First-principles data

Crystal & Symmetry & Theory & Result \\
\hline
V$_3$Cr$_3$B$_8$ & Pmm2 & DFT (r2SCAN) & mean Bader charge (V) 1.27 e; mean Bader charge (Cr) 0.82 e; mean Bader charge (B) -0.78 e \\
LaY2Pt9 & R-3m & DFT (r2SCAN) & states at the Fermi level per eV per atom of its element (La 5d) 0.52; states at the Fermi level per eV per atom of its element (La 4f) 0.088; states at the Fermi level per eV per atom of its element (Y 4d) 0.51; states at the Fermi level per eV per atom of its element (Pt 5d) 0.60 \\